Calculated properties

With DFT (r2SCAN), we obtain for substitutional Sb on the Bi site in double perovskite Bi$_{2}$MnNiO$_{6}$ [P2$_{1}$/c, no. 14] (1 in 8) a substitution energy of 0.40 eV.

Calculations on Ag1 La2 P4 Pd3 [P-4m2, no. 115] with DFT (PBEsol) yield an elastic constant C33 of 198.0 GPa, an elastic constant C44 of 59.69 GPa and a Poisson's ratio (Hill average) of 0.329.

With rev-vdW-DF2, we obtain for the (100) surface of Nb2RhCo2 [P4/mbm] (13.5 Å film) (remark: doubtful: it includes the strain energy of another functional's geometry) a surface energy of 2.95 J/m2.

With DFT (PBEsol), we obtain for La3GaO [P4/mmm] a density of states within about 0.4 eV of the Fermi level of 0.878 states/eV per atom.

Calculations on a two-dimensional crystal of O1 Pb1 [Pnma, no. 62] (1 layer) with vdW-DF yield a cleavage energy of 0.28 J/m2.

With SOGGA, we obtain for a Sr1 Zn2(10-10) slab [P6$_{3}$/mmc, no. 194] (5.0 Å film) (remark: doubtful) a density of states within about 0.2 eV of the Fermi level of 0.527 states/eV per atom.

Calculations on Cd substituting for Ag (site 1 of 2) in Ba2Ag [P31m] (1 in 9) with DFT (PBEsol) yield a density of states within about 0.4 eV of the Fermi level of 1.168 states/eV per atom.

With HSE06+D3(BJ), we obtain for a two-dimensional crystal of S1 Se1 W1 [Pmma, no. 51] (1 layer) a mean electron mass of 0.31 m_e.

With PET-OMat-S (machine-learned potential), we obtain for substitutional Ti on the In site in L12 Pt$_{3}$In [Pm-3m, no. 221] (1 in 8) a substitution energy of -2.45 eV.

Calculations on Al1 C4 Ta2 Zr1 [P1, no. 1] with DFT (r2SCAN) yield an energy of formation of -0.57 eV/atom.

Calculations on C5 N3 Zr8 [R-3m, no. 166] with DFT-LDA (remark: doubtful: it includes the strain energy of another functional's geometry) yield an energy of formation of -1.46 eV/atom.

With r²SCAN-L, we obtain for substitutional Bi on the Se site (next to 1 Se) in As1 Se2 [C2/m, no. 12] (1 in 24) (remark: doubtful: it includes the strain energy of another functional's geometry) a substitution energy of 0.40 eV.

With HISS, we obtain for an Ag1 O6 V2(100) slab [P-1, no. 2] (6.9 Å film) (remark: doubtful) a largest spin moment on one atom of 0.598 μB.

With DFT-LDA, we obtain for Cu1 Sc1 Zr4 [P4/mmm, no. 123] (remark: doubtful: it includes the strain energy of another functional's geometry) an energy of formation of -0.03 eV/atom.

With OFR2, we obtain for Sc2Se3 [R-3c] a mean electron mass of 1.10 m_e.

With DFT (PBEsol), we obtain for Na4NiPdCr2F14 [C2/m] an energy of formation of -2.36 eV/atom.